Calculated properties

HISS+SOC predicts that an antifluorite K$_{2}$IrBr$_{6}$(111) slab (11.7 Å thick film) has a work function of 6.42 eV.
r²SCAN predicts that a ZrRuNiIn(110) slab (F$\bar{4}$3m, no. 216) (4.5 Å thick film) has a work function of 4.04 eV.
r²SCAN predicts that an Au$_{2}$AgCuIn(11$\bar{2}$0) slab (R3m, no. 160) (4.5 Å thick film) has a work function of 4.63 eV.
PBEsol predicts that a Zr$_{3}$Ir$_{2}$AuAl$_{3}$(10$\bar{1}$0) slab (P$\bar{6}$2m, no. 189) (18.9 Å thick film) has a work function of 4.02 eV.
r²SCAN+D3(BJ)-ATM+SOC gives the (001) surface of Mg2Y (I41/amd) (13.8 Å film) a work function of 3.03 eV.
r²SCAN+rVV10 gives a VMo$_{2}$(001) slab (C2/m, no. 12) (17.4 Å thick film) a work function of 4.71 eV.
HSE06 predicts that the (100) surface of Nb3N (Pnma) (8.2 Å film) has a work function of 3.58 eV.
HSE06 gives a (010)-cut slab of FeCoSi (≈7 Å thick, Co → Hf substitution at the outermost Co sites) (remark: doubtful) a work function of 3.40 eV.
PBEsol predicts that the (11-20) surface of InBi (P-6m2) (5.1 Å film) has a work function of 3.69 eV.
EV93 gives a ThCuPO(101) slab (P4/nmm, no. 129) (10.5 Å thick film) a work function of 3.51 eV.
r²SCAN predicts that a HfPtGe(10$\bar{1}$0) slab (P$\bar{6}$2m, no. 189) (11.6 Å thick film) has a work function of 3.85 eV.
HSE06 predicts that the (100) surface of Zr2Co2Au (P4/mbm) (10.3 Å film) has a work function of 3.58 eV.
HSE06 gives the (11-20) surface of Sc4Ir2Si (R-3m) (11.3 Å film) a work function of 3.64 eV.
LDA gives the (110) surface of WMoGe4 (P4/mmm) (11.7 Å film) a work function of 4.61 eV.
vdW-DF2 predicts that the (100) surface of YMnSiN (P4/nmm) (3.6 Å film) (remark: doubtful) has a work function of 4.14 eV.
LDA+SOC predicts that an alpha-Np(001) slab (8.3 Å thick film) has a work function of 3.20 eV.
HSE06 gives the (100) surface of CoCu3Al5 (I-4m2) (8.0 Å film) (remark: doubtful) a work function of 4.15 eV.
HSE06 predicts that a Ga$_{7}$Al$_{3}$(110) slab (C2/m, no. 12) (11.5 Å thick film) has a work function of 4.24 eV.
r²SCAN+SOC predicts that a TiAg$_{4}$(100) slab (I4/m, no. 87) (9.6 Å thick film) has a work function of 4.38 eV.
r²SCAN+D3(BJ)-ATM gives an YZr$_{5}$In$_{6}$(001) slab (Immm, no. 71) (20.0 Å thick film) a work function of 3.92 eV.
r²SCAN+rVV10 predicts that a Ni$_{6}$BSn$_{2}$(111) slab (Fm$\bar{3}$m, no. 225) (4.3 Å thick film) has a work function of 4.85 eV.
PBEsol gives a zircon-type LuCrO$_{4}$(110) slab (7.4 Å thick film) a work function of 4.90 eV.
MS-PBEl predicts that a Zr$_{4}$InC$_{2}$S(11$\bar{2}$0) slab (P$\bar{6}$m2, no. 187) (8.4 Å thick film) has a work function of 2.89 eV.
optPBE-vdW gives an Au$_{5}$CuSn$_{6}$(11$\bar{2}$0) slab (P$\bar{3}$1m, no. 162) (3.7 Å thick film) a work function of 4.47 eV.
HSEsol gives a TiAl$_{2}$(10$\bar{1}$0) slab (P6$_{3}$/mmc, no. 194) (13.2 Å thick film) a work function of 4.10 eV.
HSEsol predicts that a Fe$_{5}$Si(010) slab (Cmmm, no. 65) (17.7 Å thick film) (remark: doubtful) has a work function of 5.13 eV.
r²SCAN+rVV10 predicts that a MgCuP(10$\bar{1}$0) slab (P$\bar{6}$2m, no. 189) (10.9 Å thick film) (remark: doubtful) has a work function of 2.98 eV.
HSE06 predicts that a Zr$_{2}$Ru$_{3}$PdSi$_{3}$(010) slab (Amm2, no. 38) (10.9 Å thick film) has a work function of 3.73 eV.
PBEsol predicts that the (101) surface of Zr2NbSi2 (P4/mbm) (11.4 Å film) has a work function of 3.71 eV.
HSE06 gives a (100)-cut slab of YZnSn$_{2}$ (≈9 Å thick, Sn → Si substitution at the outermost Sn sites) a work function of 3.86 eV.
HISS predicts that the (110) surface of Nb5Ru (P4/mmm) (9.1 Å film) has a work function of 4.57 eV.
r²SCAN+rVV10 gives a Sr$_{4}$Mg$_{3}$Ag(110) slab (P4/mmm, no. 123) (11.4 Å thick film) a work function of 2.85 eV.